crystal & symmetry & method & a-axis length [angstrom] & cell length c [angstrom] & crystal density [g/cc] & ⟨dNN⟩ [angstrom] & shortest interatomic distance [angstrom] \\
\hline
MgCdSe2 & R3m & GGA-PBEsol & 4.260 & 20.76 & 4.500 & 2.589 & 2.572 \\